Computed values

compound & case & method & interlayer distance between facing atomic planes [Å] & rigid-layer shear mode frequency [cm-1] & rigid-layer compressional mode frequency [cm-1] \\
\hline
antiparallel bilayer of H-MoTe2 in AbA CbC stacking & sites lettered from the bottom, anions in capitals & r2SCAN+rVV10 & 3.714 & 9.1 & 21.3 \\